DFT results

We ran r²SCAN+rVV10 on Pb<sub>3</sub>BiV<sub>3</sub>O<sub>12</sub> [Cc] and found that its volume is 16.1 Å^3/atom.